Calculated properties

Calculations on orthorhombic V$_{3}$Ta$_{3}$Ti$_{2}$ (Immm) with LDA (remark: doubtful: it includes the strain energy of another functional's geometry) yield a ΔE$_{f}$ of 0.07 eV/atom. Calculations on Ru2Co4Ni (R3m) with PBEsol yield a density of states within about 0.2 eV of the Fermi energy of 1.382 states/eV per atom, a DOS spin polarization near E$_{F}$ of -26.26 % and a maximum site-projected spin moment of 1.659 Bohr magnetons. With G0W0+BSE, we obtain for SrAg2F8 (I422) an E$_{B}$ of the lowest-lying direct exciton of 4.397 eV. With r2SCAN+SOC, we obtain for tetragonal Pd$_{2}$SrSi$_{2}$ (P4/nmm) a density of states within about 0.2 eV of the Fermi energy of 0.424 states/eV per atom.